SevenNet-l3i5+D3(BJ) (machine-learned potential) predicts that In2Ga2Te3S3 [Cm, no. 8] has an incompressibility of 28 GPa. GGA-PBEsol gives the Va_{W} (q = 0) defect in WPdNi6 [P4/mmm, no. 123] (supercell size: 32 atoms) a DOS within ~0.4 eV of EF of 1.413 states/eV per atom, a spin polarization ratio near the Fermi energy of -16.54 %, a cell spin magnetic moment of 4.1 μ_B and a max. atomic spin moment ms of 0.243 μ_B. r²SCAN+rVV10 predicts that a (001) slab of Y4CoPd [C2/c, no. 15] (10.2 Å thick film) has a DOS within ~0.2 eV of EF of 1.008 states/eV per atom. r²SCAN+D4 predicts that a (11-20) slab of B4P2AsSb [R3m, no. 160] (6.7 Å thick film) has a calculated bandgap energy of 0.57 eV. PET-MAD-S 1.6 (machine-learned potential) predicts that a (100) slab of Nb8Au [I4/mmm, no. 139] (19.3 Å thick film) has a surface energy γ of 2.85 J m-2. HISS gives a (010) slab of MgBe2Te3 [Cc, no. 9] (18.9 Å thick film) an electron affinity χ of 3.02 eV. vdW-DF3-opt2 predicts that the W_{Hf} defect (14-fold site) in Hf2NiCu3Al2 [P3m1, no. 156] (on 1 of 8 sublattice sites) has a DOS within ~0.4 eV of EF of 0.430 states/eV per atom. vdW-DF-cx predicts that Cr substituting for Mn in MnGa2Se4 [I-4] (1 in 5) has a calculated energy separation between the highest filled and lowest empty states of 0.138 eV.